Computed values

LiBiS2 in P-3m1 by r2SCAN+rVV10 -> net magnetization 0.00 μ_B/atom
Cs8AuTl6In5 in R-3 by r2SCAN+rVV10 -> net magnetization 0.00 μ_B/atom
Ni5S8 in R-3m by r2SCAN+rVV10 -> net magnetization 0.00 μ_B/atom
Ni4BiAs3 in Cmcm by r²SCAN -> net magnetization 0.00 μ_B/atom
ZnTi5N6 in C2/m by r²SCAN -> net magnetization 0.00 μ_B/atom
Mo5Si2 in Pm by r²SCAN -> net magnetization 0.00 μ_B/atom
Cs2PtGe3 in P-62m by r²SCAN -> net magnetization 0.00 μ_B/atom
Cd3Se2S in Cc by HSE06+D3 -> net magnetization 0.00 μ_B/atom